Simulation summary

Calculations on CH3 adsorbed on Ru(10-15) precovered with 1.2 dmpd per nm² (1.69 nm² cell, dmpd: 2,4-dimethylpentadienyl) with RPBE//rev-vdW-DF2 (remark: the same calculation in rev-vdW-DF2 missed its lab check on clean surfaces; the clean surface's cell may differ in width) yield a change in adsorption energy from the clean surface (positive if weaker) of 0.07 eV.

Calculations on HI on CO/Mo(110) at a precoverage of 12.5 CO/nm² (1.12 nm² cell) with RPBE//rev-vdW-DF2 (remark: the same calculation in rev-vdW-DF2 missed its lab check on clean surfaces; an adsorbed state may be short-lived; it binds differently on the clean surface) yield a change in adsorption energy from the clean surface (positive if weaker) of 0.38 eV.

Calculations on NiCp(NO) adsorbed on Al/Ni-terminated NiAl(110) precovered with 3.0 (Cp) per nm² (1.64 nm² cell) with rev-vdW-DF2 (remark: this method missed its lab check on clean surfaces; the clean surface's cell may differ in width) yield a change in adsorption energy from the clean surface (positive if weaker) of 0.52 eV.

With r²SCAN+rVV10//rev-vdW-DF2, we obtain for HI adsorbed on the (111) face of rhodium with an existing adlayer of 1.9 EtCp/nm² (1.57 nm² cell) (remark: the same calculation in rev-vdW-DF2 missed its lab check on clean surfaces; an adsorbed state may be short-lived; the clean surface was searched harder than the layer; the slab's lower magnetic state isn't used; the clean surface's cell may differ in width) a change in adsorption energy from the clean surface (positive if weaker) of 0.24 eV.

With optB88-vdW//rev-vdW-DF2, we obtain for SiH₃N(CH₃)₂ on CoSi₂(111), Si termination, precovered with 3.4 (EtCp) per nm² (1.49 nm² cell) (remark: the same calculation in rev-vdW-DF2 missed its lab check on clean surfaces; the layer has a lower arrangement that the search missed; the clean surface's cell may differ in width; it binds differently on the clean surface) a change in adsorption energy from the clean surface (positive if weaker) of 0.47 eV.

Calculations on Al(CH₃)₃ adsorbed on F-precovered (14.9 nm⁻²) Al-terminated RuAl(100) (1.07 nm² cell) with rev-vdW-DF2 (remark: this method missed its lab check on clean surfaces; the surface itself rearranges; it binds differently on the clean surface) yield a change in adsorption energy from the clean surface (positive if weaker) of 0.71 eV.

With rev-vdW-DF2, we obtain for atomic Cl adsorbed on Ni/Si-terminated NiSi(111) precovered with 1.3 iPr-amd per nm² (1.54 nm² cell, iPr-amd: N,N'-diisopropylacetamidinate) (remark: this method missed its lab check on clean surfaces; the clean surface's cell may differ in width) a change in adsorption energy from the clean surface (positive if weaker) of -0.03 eV.

With rev-vdW-DF2, we obtain for SiH₃SiHSiH₃ adsorbed on Br-precovered (7.9 nm⁻²) Si-terminated TaSi₂(101̄2) (1.53 nm² cell) (remark: this method missed its lab check on clean surfaces; the surface itself rearranges; an adsorbed state may be short-lived; an adsorbate has partly split; the layer has a lower arrangement that the search missed; may include a further rebuilding of the surface) a change in adsorption energy from the clean surface (positive if weaker) of 1.97 eV.